Simulation summary

HfTi2C3 (space group Immm); DFT (r2SCAN); resistivity at 300 K of a square wire 8 nm wide in r2SCAN 38.8 μΩ cm